Simulation summary

When cubic Fe$_{7}$Co (space group Fm-3m) is calculated with rVV10 (remark: doubtful: it includes the strain energy of another functional's geometry), the energy of formation is 0.1 eV per atom.
We ran PET-MAD-S 1.6 (machine-learned potential) on trigonal Pb$_{2}$SnS$_{2}$Te (space group P3m1) and found that its volume is 29 Å³ per atom.
We ran RPA@r2SCAN on KHI2 (space group R-3m) and found that its energy of formation is -0.9 eV per atom.
We ran SevenNet-l3i5 (machine-learned potential) on rhombohedral Co$_{3}$Zn$_{4}$ (space group R-3m) and found that its Poisson's ratio (Hill average) is 0.375, its longitudinal speed of sound in a polycrystal is 4.470 km/s, its transverse speed of sound in a polycrystal is 1.999 km/s and its elastic Debye temperature is 287.8 K.
We ran r²SCAN on Ba2TiBiSe6 (space group R-3) and found that its volume is 29 Å³ per atom.
When CdCN2 (space group R-3m) is calculated with HSE03, the computed smallest direct gap is 3.432 eV.
We ran PET-MAD-S 1.6 (machine-learned potential) on tetragonal NaAgCrO$_{4}$ (space group I-4) and found that its lowest optical phonon at the zone centre (negative if imaginary) is 74.53 cm⁻¹.
When orthorhombic Ta$_{2}$Se$_{5}$ (space group Pmmn) ((001) plane strained biaxially by -3%) is calculated with HSE06+D3 (remark: doubtful), the hole mass (harmonic mean over directions) is 0.575 m_e.